Simulation summary

We ran DFT-PBE on NaCO2 (#14) and found that its ρ is 2.23 g/cm^3, its decomposition energy ΔEd (compound minus competing phases) is 8 meV atom⁻¹ and its cohesive energy (E_coh) is 5.34 eV atom⁻¹. We ran r2SCAN+rVV10 on FrCsTe (Pnma) and found that its ρ is 5.44 g/cm^3. When LuAsS (#129) is calculated with DFT (r2SCAN), the ρ is 7.98 g/cm^3, the decomposition energy ΔEd (compound minus competing phases) is -1 meV atom⁻¹, the cohesive energy (E_coh) is 5.05 eV atom⁻¹ and the total density of states (TDOS) at EF is 0.07 per eV per atom. We ran DFT (r2SCAN) on Cs3CuRhO5 (C2/m) and found that its ρ is 4.37 g/cm^3, its decomposition energy ΔEd (compound minus competing phases) is -3 meV atom⁻¹ and its cohesive energy (E_coh) is 3.75 eV atom⁻¹. We ran DFT (r2SCAN) on LaPd2Al3 (#191) and found that its ρ is 6.45 g/cm^3 and its total density of states (TDOS) at EF is 0.447 per eV per atom. When AuGa (#194) is calculated with DFT (r2SCAN), the ρ is 11.84 g/cm^3, the decomposition energy ΔEd (compound minus competing phases) is 27 meV atom⁻¹, the cohesive energy (E_coh) is 3.32 eV atom⁻¹ and the total density of states (TDOS) at EF is 0.33 per eV per atom. When Tb6OsPt (#11) is calculated with DFT (r2SCAN), the ρ is 10.24 g/cm^3, the decomposition energy ΔEd (compound minus competing phases) is -2 meV atom⁻¹ and the total density of states (TDOS) at EF is 0.96 per eV per atom. We ran r2SCAN+D4 on N2S3Br (P-1) and found that its ρ is 2.73 g/cm^3 and its decomposition energy ΔEd (compound minus competing phases) is 383 meV atom⁻¹. We ran r2SCAN+rVV10 on YGeTe3 (#148) and found that its ρ is 5.38 g/cm^3, its decomposition energy ΔEd (compound minus competing phases) is 2 meV atom⁻¹ and its cohesive energy (E_coh) is 4.06 eV atom⁻¹. We ran DFT-PBE on Sc3CoC4 (#71) and found that its ρ is 4.51 g/cm^3, its decomposition energy ΔEd (compound minus competing phases) is -67 meV atom⁻¹, its cohesive energy (E_coh) is 6.56 eV atom⁻¹ and its total density of states (TDOS) at EF is 0.41 per eV per atom. When CsMnSbO4 (#129) is calculated with r2SCAN+U, the ρ is 5.78 g/cm^3 and the decomposition energy ΔEd (compound minus competing phases) is 81 meV atom⁻¹. We ran r2SCAN+rVV10 on FePS (#14) and found that its ρ is 5.10 g/cm^3, its decomposition energy ΔEd (compound minus competing phases) is 14 meV atom⁻¹ and its cohesive energy (E_coh) is 4.35 eV atom⁻¹. Experiment gives it a density of 4.84 g/cm³ (arsenopyrite type, 298 K, X-ray density). We ran DFT (r2SCAN) on TiTaN3 (#62) and found that its ρ is 8.41 g/cm^3 and its cohesive energy (E_coh) is 6.67 eV atom⁻¹. When Na2AgO2 (#71) is calculated with DFT (r2SCAN), the ρ is 4.20 g/cm^3, the decomposition energy ΔEd (compound minus competing phases) is 68 meV atom⁻¹ and the cohesive energy (E_coh) is 3.12 eV atom⁻¹. We ran r2SCAN+rVV10 on tricadmium diarsenide (Cd3As2) (#137) and found that its ρ is 6.37 g/cm^3, its decomposition energy ΔEd (compound minus competing phases) is 17 meV atom⁻¹, its cohesive energy (E_coh) is 2.16 eV atom⁻¹ and its total density of states (TDOS) at EF is 0.00 per eV per atom. Measurements on Cd3As2 (I41/acd) find a density of 6.25 g/cm³ (300 K, X-ray). We ran r2SCAN+rVV10 on TlVMo3S8 (#166) and found that its ρ is 4.67 g/cm^3, its decomposition energy ΔEd (compound minus competing phases) is 17 meV atom⁻¹ and its cohesive energy (E_coh) is 4.80 eV atom⁻¹.